DFT results

Pd23SiIn8 (space group I-4m2, No. 119) | GGA-PBEsol | electronic density of states near the Fermi level (within about 0.4 eV) 0.458 states/eV per atom
NbRu2Cu (space group P4/mmm, No. 123) | HSEsol | electronic density of states near the Fermi level (within about 0.4 eV) 0.626 states/eV per atom
Ta3Si2 (space group P4/mbm, No. 127), substitutional Ni on the Si site (Ni_Si), 1 out of 12 | HSE06 | electronic density of states near the Fermi level (within about 0.4 eV) 0.335 states/eV per atom
Ga2S2Te, substitutional I on the Te site (I_Te) in a sheet, 1 out of 12 | GGA-PBEsol | electronic density of states near the Fermi level (within about 0.4 eV) 0.247 states/eV per atom
TiAu2 (space group I4/mmm, No. 139), substitutional Ni on the Au site (Ni_Au), 1 out of 18 | r²SCAN | electronic density of states near the Fermi level (within about 0.4 eV) 0.525 states/eV per atom | DOS spin polarization near EF 39.36 % | cell spin magnetic moment 3.882 Bohr magnetons | largest local spin magnetic moment μ_spin 0.453 Bohr magnetons
HfMoCN (space group P31m, No. 157), substitutional Cr on the Mo site (Cr_Mo) (6-fold site), x_Cr = 11.1% | HSE06 | electronic density of states near the Fermi level (within about 0.4 eV) 0.299 states/eV per atom
TiV2Ir (space group F-43m, No. 216) | HISS | electronic density of states near the Fermi level (within about 0.4 eV) 0.687 states/eV per atom
Sr2AgGa3Ge4 (space group P-4m2, No. 115), neutral Ga-site vacancy (V_Ga) (5-fold site), 30 atoms per supercell | HSE03 | electronic density of states near the Fermi level (within about 0.4 eV) 0.306 states/eV per atom
Zr8C5N3 (space group R-3m, No. 166), substitutional P on the C site (P_C) (site 1 of 3), x_P = 10% | HSE06 | electronic density of states near the Fermi level (within about 0.4 eV) 0.202 states/eV per atom
Ca5Bi3 (space group P6_3/mcm, No. 193) | GGA-PBEsol | electronic density of states near the Fermi level (within about 0.4 eV) 0.324 states/eV per atom
SrCu3Ge2 (space group P6_3/mmc, No. 194) | HSE06 | electronic density of states near the Fermi level (within about 0.4 eV) 0.331 states/eV per atom
Ta4WCr (space group P4/mmm, No. 123), neutral antisite W on the Cr sublattice (W_Cr), 24 atoms per supercell | GGA-PBEsol | electronic density of states near the Fermi level (within about 0.4 eV) 0.998 states/eV per atom
HfPt9Zn2 (space group P4/mmm, No. 123) | MS-PBEl | electronic density of states near the Fermi level (within about 0.4 eV) 0.643 states/eV per atom
V2Ta3Nb2C7 (space group R3m, No. 160), substitutional O on the C site (O_C) (site 3 of 7), x_O = 14.3% | r2SCAN+SOC | electronic density of states near the Fermi level (within about 0.4 eV) 0.458 states/eV per atom
V2MoCr (space group Fm-3m, No. 225) | HSE06 | electronic density of states near the Fermi level (within about 0.4 eV) 0.782 states/eV per atom
Mg2PtGaO6 (space group R3, No. 146), substitutional Cd on the Ga site (Cd_Ga), 1 out of 4 | OFR2 | electronic density of states near the Fermi level (within about 0.4 eV) 0.466 states/eV per atom
Pt2BiSe3 (space group R-3m, No. 166), substitutional Pb on the Bi site (Pb_Bi), 1 out of 4 | rev-vdW-DF2 | electronic density of states near the Fermi level (within about 0.4 eV) 0.416 states/eV per atom
Sc3ZnO (space group Pm-3m) | HSE06 | electronic density of states near the Fermi level (within about 0.4 eV) 0.353 states/eV per atom
LaZnIn (space group P31m, No. 157), substitutional Cd on the Zn site (Cd_Zn) (next to 3 In and 6 La), 1 out of 9 | HSE06 | electronic density of states near the Fermi level (within about 0.4 eV) 0.529 states/eV per atom
In5N3P2 (space group Cm), Hg substituting for In (site 3 of 5), 1 in 15 | HSE06 | electronic density of states near the Fermi level (within about 0.4 eV) 0.095 states/eV per atom
ScMo5 (space group Cmmm) | r2SCAN+SOC | electronic density of states near the Fermi level (within about 0.4 eV) 0.603 states/eV per atom
Ti5Ni4P4 (space group P-1, No. 2), neutral antisite Ni on the P sublattice (Ni_P), 26 atoms per supercell | BEEF-vdW | electronic density of states near the Fermi level (within about 0.4 eV) 0.733 states/eV per atom
AgSnBi (space group R-3m, No. 166), neutral Ag self-interstitial (Ag_i), 24 atoms per supercell | HSE06 | electronic density of states near the Fermi level (within about 0.4 eV) 0.246 states/eV per atom
CaLa3Fe4O12 (space group Pm), neutral La-on-Fe antisite (site 2 of 2), 40-atom cell | HSE06 | electronic density of states near the Fermi level (within about 0.4 eV) 0.062 states/eV per atom | DOS spin polarization near EF 100 % | cell spin magnetic moment 31 Bohr magnetons | largest local spin magnetic moment μ_spin 4.087 Bohr magnetons